Formula & Space group & System & Functional & Remark & Result \\
\hline
K2CdTiO4 & I-4 & - & PBEsol & - & theoretical widest gap near the Fermi level 2.977 eV; theoretical gap between filled and empty levels 2.977 eV \\
Al1 Ga5 N6 & Pmm2 & neutral O interstitial defect (Oᵢ), 48-atom supercell, referenced to the pure elements & r2SCAN+rVV10 & - & formation energy 1.73 eV \\
Ba3Fe2SnO9 & P-3m1 & - & PBEsol & - & volume 12.6 Å³/atom \\
La2 O4 Sr1 & Fd3̄m & substitutional Sc impurity at the La site (Sc_La), 1-in-8 replacement & vdW-DF3-opt1 & - & substitution energy -0.27 eV \\
Ac1 N4 V1 Zn2 & I4̄2m & - & PBEsol & - & elastic Debye temperature 374.5 K \\
NiPtAl & Pnma & - & PBEsol & - & density of states within about 0.4 eV of the Fermi level 0.513 states/eV per atom; highest zone-centre vibration of the computed cell 342.7 cm⁻¹; energy of mixing from Pt2Al and Ni2Al in the Pnma structure -21.61 meV/atom \\
RbZnP & P-6m2 & - & r2SCAN & - & volume 26.1 Å³/atom \\
As1 Cu5 Pt6 (001) surface & Immm & 11.8 Å thin film & r2SCAN & - & density of states within about 0.2 eV of the Fermi level 0.486 states/eV per atom \\
Ru2Ir3Zn & P4/mmm & - & PBEsol & - & density of states within about 0.2 eV of the Fermi level 0.712 states/eV per atom \\
CdAs₂ (cadmium diarsenide) & Pna2₁ & (110) facet, 9.9 Å thin film & mBEEF & doubtful: it includes the strain energy of another functional's geometry & surface energy 0.38 J/m2 \\
Fe₃Si (triiron silicide) & Fm3̄m & substitutional In impurity at the Si site (In_Si), In doping level: 25% & PBEsol & - & density of states within about 0.4 eV of the Fermi level 0.918 states/eV per atom; spin polarisation near the Fermi level -2.97 %; net spin moment of the cell 20.77 μB; largest spin moment on one atom 2.591 μB \\
CuSeO₄ (cupric selenate) & P1̄ & substitutional F impurity at the O site (F_O) (site 2 of 4), 1-in-24 replacement & r2SCAN & doubtful: two programs disagree under PBEsol & net spin moment of the cell 5 μB \\